First-principles data

Task: estimate the PBEsol ΔSCF on r2SCAN+rVV10 geometries result for a surface Hf atom (bonded to 5 O and F, and to N of the adsorbate; 3.3 Å below the adsorbate-free surface's top heavy atom) beside intact adsorbed pyridine on HfO2 (amorphous, 6.7 surface F per nm²) (surface coverage 0.84 nm⁻²) (remark: its lab check passed, but had no case like this; one small patch, and a learned potential made the glass; the surface is metastable, as it has a lower form; its calibration, in a metal, may not carry over; less sure for a transition metal in a compound).
Answer: core-level Hf 4f7/2 binding energy (from the vacuum level of the adsorbate-free surface, calibrated to one measured line) 22.18 eV